When the recoil ejection of Ni from the surface of bare Ni(110) (kick along the outward normal to the Ni atom, which has 7 Ni-Ni bonds to the surface and is outermost, 0.68 nm² cell at 0 K, one trajectory after a recoil of 5.728 eV) is calculated with r2SCAN molecular dynamics, the highest force resisting the escape of Ni from the surface is 2.30 eV/Å, the vertical rise Δz of Ni at maximum force is 0.93 Å, the polar emission angle as the Ni comes clear of the surface is 1 degrees, the kinetic energy of Ni parallel to the surface at the moment of escape is 0.00 eV, the lattice kinetic energy as the departing Ni atom clears the slab is 0.21 eV and the maximum atomic displacement in the slab as the Ni atom clears the surface is 0.20 Å.